{"formula": "orthorhombic RbTaReO₆", "sg": "Imma", "xc": "r2SCAN+rVV10", "density [g/cm³]": 6.70, "cohesive energy [eV/atom]": 6.21, "states at Fermi level [per eV per atom]": 0.08}
{"formula": "rhombohedral LiNb₄S₈", "sg": "R3m", "xc": "DFT (r2SCAN)", "density [g/cm³]": 4.15, "energy above competing phases [meV/atom]": -3, "cohesive energy [eV/atom]": 5.24, "states at Fermi level [per eV per atom]": 0.46}
{"formula": "monoclinic Pb₃(CO₃)₂F₂", "sg": "Cm", "xc": "r2SCAN+rVV10", "density [g/cm³]": 7.44, "energy above competing phases [meV/atom]": 10, "cohesive energy [eV/atom]": 5.12}
{"formula": "tetragonal BaPtSi₃", "sg": "I4mm", "xc": "r2SCAN+rVV10", "density [g/cm³]": 7.09, "energy above competing phases [meV/atom]": -24, "cohesive energy [eV/atom]": 5.22, "states at Fermi level [per eV per atom]": 0.33}
{"formula": "matlockite-type calcium hydride bromide", "xc": "r2SCAN+rVV10", "density [g/cm³]": 3.47, "energy above competing phases [meV/atom]": -42, "cohesive energy [eV/atom]": 3.56, "measured": "density = 3.38 g/cm³ (PbClF type, 298 K)"}
{"formula": "Na3Sr2IrO6", "sg": "C2/m", "xc": "DFT (r2SCAN)", "density [g/cm³]": 5.28, "energy above competing phases [meV/atom]": 55, "cohesive energy [eV/atom]": 4.50}
{"formula": "trigonal ordered Mg₀.₅Zn₀.₅S", "sg": "P3m1", "xc": "DFT-PBE", "density [g/cm³]": 2.95, "cohesive energy [eV/atom]": 3.29}
{"formula": "monoclinic La₃Re₂O₁₀", "sg": "C2/m", "xc": "DFT (r2SCAN)", "density [g/cm³]": 7.87, "energy above competing phases [meV/atom]": -33, "cohesive energy [eV/atom]": 6.54}